Computed values

- InAs [Pa3̄, No. 205], (001) slab, thickness t = 11.1 Å: DFT (PBEsol) ionization energy 4.73 eV; vs measured: InAs (F-43m): ionisation energy = 5.3 eV (photoemission threshold)
- ordered Sn₀.₄Ge₀.₆S₀.₄Te₀.₆ [Cm, No. 8], (010) slab, thickness t = 4.1 Å: DFT (PBEsol) ionization energy 4.81 eV